Calculated properties

[r2SCAN meta-GGA] TiAu4 in I4/m, (101) surface, ending in half a plane of Au over Ti and, on the other side, ending in half a plane of Au over Au and Au: mean surface energy = 1.46 J/m², mean tensile surface stress averaged over directions = 2.0 N/m
[r2SCAN meta-GGA] half-Heusler ErAuSn in F-43m, (311) surface, ending in half a plane of Au over Sn and, on the other side, ending in half a plane of Au over Er: mean surface energy = 1.50 J/m², mean tensile surface stress averaged over directions = 0.5 N/m
[r2SCAN meta-GGA] MgZnRhO₄ (101) in Imma, Mg termination above Zn and, on the other side, Zn termination above 4 O: mean surface energy = 1.36 J/m², mean tensile surface stress averaged over directions = -1.6 N/m
[r2SCAN meta-GGA] Rh₂TiAl (101) in I4/mmm, Ti termination above Rh and, on the other side, Rh termination above Al: mean surface energy = 2.42 J/m², mean tensile surface stress averaged over directions = 2.4 N/m
[r²SCAN+U] CoMnCr₂O₆ (101̄4) in R3, O termination above O, O and 2 Cr and, on the other side, O termination above 2 O: mean surface energy = 1.62 J/m², mean tensile surface stress averaged over directions = 2.1 N/m
[r2SCAN meta-GGA] Ca2MgPt2 in Immm, (101) surface, ending in Mg over Ca and, on the other side, ending in Ca over 2 Pt: mean surface energy = 1.06 J/m², mean tensile surface stress averaged over directions = 1.5 N/m
[r2SCAN meta-GGA] MnCo₃Ga₄ (001) in P4/mmm, Mn termination above Ga and, on the other side, Ga termination above Co, Ga, Co, Ga and Co: mean surface energy = 1.58 J/m², mean tensile surface stress averaged over directions = 1.2 N/m
[r2SCAN meta-GGA] Hf₃NbAl₈ (011̄2) in R3m, 6 Al termination above 2 Hf and, on the other side, HfNb termination above 2 Al: mean surface energy = 1.55 J/m², mean tensile surface stress averaged over directions = 2.1 N/m
[r2SCAN meta-GGA] NiTi₄S₈ (201̄) in C2/m, 4 S termination above Ti and, on the other side, Ni termination above 4 S: mean surface energy = 0.32 J/m², mean tensile surface stress averaged over directions = -0.6 N/m
[r2SCAN meta-GGA] LuAgSn in P-62m, (11-21) surface, ending in 2 Sn over 2 Lu and, on the other side, ending in AgSn over Lu: mean surface energy = 1.10 J/m², mean tensile surface stress averaged over directions = 0.8 N/m
[r2SCAN meta-GGA] Mo₂FeB₂ (100) in P4/mbm, Fe termination above B and, on the other side, B termination above Mo: mean surface energy = 3.30 J/m², mean tensile surface stress averaged over directions = 2.6 N/m
[r2SCAN meta-GGA] Ti₂Ni₂GaSb (112) in I4̄2d, Ti termination above Ti and 2 Ni and, on the other side, GaSb termination above 2 Ni: mean surface energy = 1.83 J/m², mean tensile surface stress averaged over directions = 0.5 N/m